DFT results

Crystal, Space group, Theory, Result, lab value
CdSn₂Se₃, #164, PBEsol, formation energy -0.44 eV atom⁻¹, -
TaTiSi2C4, P3m1, PBEsol, bulk modulus 200 GPa, -
TiS₃ (titanium trisulfide), #63, rVV10, lattice parameter a 5.043 Å; cell length b 17.81 Å; lattice constant c 3.442 Å; density 3.095 g cm⁻³; mean nearest-neighbor separation 2.275 Å, TiS3 (P21/m): density = 3.22 g/cm³ (pycnometry)
IrLiIn₂, #225, TPSS, density of states within about 0.2 eV of the Fermi energy 0.366 states/eV per atom; average Fermi velocity 8.979 10⁵ m/s, -